DFT results

Task: estimate the learned potential, on a structure that it relaxed and DFT didn't result for the NiRuAl2(110) surface (Fm-3m).
Answer: adsorption energy of Cl by a learned potential, which relaxed the structure -1.32 eV, adsorption energy of OH by a learned potential, which relaxed the structure -0.91 eV and adsorption energy of Cl less that of OH by a learned potential, which relaxed the structure -0.41 eV